DFT results

near-surface N out-diffusion in Mo(100), 4 N* per cell, areal density 5.0 nm⁻², weakest-binding N emerging from its minimum-energy site ≤ 2.15 Å deep to its minimum-energy surface site, other N* staying adsorbed by rev-vdW-DF2 + harmonic transition-state theory (remark: not checked against measurements) → log10 of the rate constant in s⁻¹ (200 °C) 11.6, log10 of the rate constant in s⁻¹ (300 °C) 11.9, log10 of the rate constant in s⁻¹ (400 °C) 12.0
a-SiC:H with 42 at.% H (modeled as Si<sub>40</sub>C<sub>44</sub>H<sub>60</sub>), reaction Si-C + CH3OH → Si-OCH3 + H-C of one molecule with one Si-C bond, one reaction site selected for a low transition state, bond length 1.88 Å, 4 C on the attacked Si, 4 Si on the leaving C, angles to that bond at C of 85°, 119° and 137° by transition-state theory on r2SCAN+rVV10 (remark: not checked against measurements; the glass is a bond-switching model; other bonds change too; may be several orders of magnitude too high; the attacked bond doesn't fully break; no tunnelling or back reaction) → log10 of the rate constant in s⁻¹ (once the molecule is beside the bond, 25 °C) -8.4, log10 of the rate per bond in s⁻¹ (in equilibrium with the gas at 1 bar, 25 °C) -13.4
H out-diffusion at the Mo/Si-terminated (110) face of tetragonal MoSi<sub>2</sub>, 0–2.15 Å → surface step for the most weakly bound of 9.3 H nm⁻² (5/cell), between the most stable sites of each, other adatoms on the surface, no tunneling by BEEF-vdW + harmonic transition-state theory on rescaled rev-vdW-DF2 geometries and vibrations (remark: not checked against measurements) → log10 of the rate constant in s⁻¹ (200 °C) 10.9, log10 of the rate constant in s⁻¹ (300 °C) 11.3, log10 of the rate constant in s⁻¹ (400 °C) 11.6
diffusion of H toward the bulk at the stepped Ru(10-15) surface, adsorbed hydrogen at 9.9 atoms/nm² (10 per cell), the least strongly bound atom going from its preferred site ≤2.15 Å deep on to the preferred site 2.15–4.3 Å deep, co-adsorbates left on the surface, classical hopping without tunneling by BEEF-vdW + harmonic transition-state theory on rescaled rev-vdW-DF2 geometries and vibrations (remark: not checked against measurements) → log10 of the rate constant in s⁻¹ (200 °C) 5.5, log10 of the rate constant in s⁻¹ (300 °C) 6.8, log10 of the rate constant in s⁻¹ (400 °C) 7.8
O outdiffusion at Rh(211) (stepped surface), 7 O* per cell, areal density 9.9 nm⁻², weakest-binding O emerging from its minimum-energy site ≤ 2.15 Å deep to its minimum-energy surface site, other O* staying adsorbed by r2SCAN+rVV10 + harmonic transition-state theory on rescaled rev-vdW-DF2 geometries and vibrations (remark: not checked against measurements; the slab may have a lower magnetic state; metastable, as a structure with another adatom moved lies lower; rough, as the saddle is mainly a motion of other atoms; the saddle leads to a state with another adatom moved; almost no barrier, so only a formal rate) → log10 of the rate constant in s⁻¹ (200 °C) 13.0, log10 of the rate constant in s⁻¹ (300 °C) 13.0, log10 of the rate constant in s⁻¹ (400 °C) 13.1
O penetration into γ-TiAl through its Al-terminated (110) surface, indices of the four-atom cell, the most weakly bound atom of an adsorbed layer of 10.2 O atoms/nm² (7 per cell), with the others left on the surface, from its most stable site up to 2.15 Å deep to that 2.15 to 5 Å deep by r2SCAN+rVV10 + harmonic transition-state theory on rescaled rev-vdW-DF2 geometries and vibrations (remark: not checked against measurements; the slab may have a lower magnetic state; metastable, as a structure with another adatom moved lies lower) → log10 of the rate constant in s⁻¹ (200 °C) -2.1, log10 of the rate constant in s⁻¹ (300 °C) 0.5, log10 of the rate constant in s⁻¹ (400 °C) 2.3
N out-diffusion at the Al/Ir-terminated IrAl(110) surface, 3 N* per cell, areal density 5.9 nm⁻², weakest-binding N emerging from its minimum-energy site ≤ 2.15 Å deep to its minimum-energy surface site, other N* staying adsorbed by RPBE + harmonic transition-state theory on rescaled rev-vdW-DF2 geometries and vibrations (remark: not checked against measurements; the layer reconstructs the surface, and other reconstructions may be lower; a lower route may have been missed; the saddle leads to a state with another adatom moved) → log10 of the rate constant in s⁻¹ (200 °C) 6.7, log10 of the rate constant in s⁻¹ (300 °C) 7.8, log10 of the rate constant in s⁻¹ (400 °C) 8.5
F in-diffusion at θ-CuAl<sub>2</sub>(001) (Al termination), most weakly bound atom of a 9.6 atoms/nm² F adlayer (7 per cell), the rest remaining adsorbed, from its most stable subsurface site within 2.15 Å of the surface to its most stable site at a depth of 2.15–5 Å by r2SCAN+rVV10 + harmonic transition-state theory on rescaled rev-vdW-DF2 geometries and vibrations (remark: not checked against measurements; the layer reconstructs the surface, and other reconstructions may be lower; a whole plane shifted sideways, so it may depend on the slab's size; metastable, as a structure with a displaced host atom lies lower; a lower minimum on the outer side makes the barrier from there higher; the saddle leads to a state with a displaced host atom) → log10 of the rate constant in s⁻¹ (200 °C) 4.9, log10 of the rate constant in s⁻¹ (300 °C) 6.3, log10 of the rate constant in s⁻¹ (400 °C) 7.3
a-SiOCN containing 11 at.% H (Si<sub>40</sub>O<sub>40</sub>N<sub>18</sub>C<sub>10</sub>H<sub>14</sub> cell), reaction Si-O + CH3OH → Si-OCH3 + H-O of one molecule with one Si-O bond, one representative site, d(Si–O) = 1.62 Å, ∠Si–O–Si = 130°, attacked Si bound to 2 O + 2 N, leaving O to 2 Si by transition-state theory on r2SCAN+rVV10 (remark: not checked against measurements; the glass is a bond-switching model; may be several orders of magnitude too high; no tunnelling or back reaction) → log10 of the rate constant in s⁻¹ (once the molecule is beside the bond, 25 °C) -31.3, log10 of the rate per bond in s⁻¹ (in equilibrium with the gas at 1 bar, 25 °C) -38.4
organosilicate glass (SiCOH) with 25% of the bridging O atoms replaced by CH<sub>2</sub> (Si<sub>32</sub>C<sub>16</sub>O<sub>48</sub>H<sub>32</sub> supercell), reaction Si-O + CH3OH → Si-OCH3 + H-O of one molecule with one Si-O bond, one representative site, d(Si–O) = 1.62 Å, ∠Si–O–Si = 143°, attacked Si bound to 3 O + 1 C, leaving O to 2 Si by transition-state theory on r2SCAN+rVV10 (remark: not checked against measurements; the glass is a bond-switching model; may be several orders of magnitude too high; rough, as the saddle's unstable mode wasn't resolved; a higher saddle may lie on the way; no tunnelling or back reaction) → log10 of the rate constant in s⁻¹ (once the molecule is beside the bond, 25 °C) -28.0, log10 of the rate per bond in s⁻¹ (in equilibrium with the gas at 1 bar, 25 °C) -28.0
amorphous GeS2, reaction S-S + HBr → S-Br + H-S of one molecule with one S-S bond, at one 2.05 Å bond picked for a low transition state, with the attacked S bonded to 1 S and 1 Ge, and the leaving S to 1 S and 1 Ge at an angle of 101° to the bond by transition-state theory on r2SCAN+rVV10 (remark: not checked against measurements; a learned potential made the glass; other bonds change too; may be several orders of magnitude too high; the highest of 2 saddles; no tunnelling or back reaction) → log10 of the rate constant in s⁻¹ (once the molecule is beside the bond, 25 °C) -4.6, log10 of the rate per bond in s⁻¹ (in equilibrium with the gas at 1 bar, 25 °C) -4.8
O out-diffusion at the Si/Ti-terminated TiSi(210) surface, axes b < c < a, the most weakly bound atom of an adsorbed layer of 5.1 O atoms/nm² (5 per cell), with the others left on the surface, from its most stable site up to 2.15 Å deep to that on the surface by rev-vdW-DF2 + harmonic transition-state theory (remark: not checked against measurements; the saddle leads to a state with a displaced host atom) → log10 of the rate constant in s⁻¹ (200 °C) 7.6, log10 of the rate constant in s⁻¹ (300 °C) 8.5, log10 of the rate constant in s⁻¹ (400 °C) 9.2
a-SiCN:H with 21 at.% H (modeled as Si<sub>46</sub>N<sub>32</sub>C<sub>26</sub>H<sub>28</sub>), reaction Si-H + HBr → Si-Br + H2 of one molecule with one Si-H bond, for one representative 1.5 Å bond, attacked Si with Si–H 1.50 Å and Si–C 1.78, 1.82 and 1.97 Å, leaving H bonded to 1 Si by transition-state theory on r2SCAN+rVV10 (remark: not checked against measurements; the glass is a bond-switching model; other bonds change too; this glass's gap and easiest reactions may be those of defects; no tunnelling or back reaction) → log10 of the rate constant in s⁻¹ (once the molecule is beside the bond, 400 °C) 3.5, log10 of the rate per bond in s⁻¹ (in equilibrium with the gas at 1 bar, 400 °C) -0.1, log10 of the rate constant in s⁻¹ (once the molecule is beside the bond, 900 °C) 7.5, log10 of the rate per bond in s⁻¹ (in equilibrium with the gas at 1 bar, 900 °C) 2.5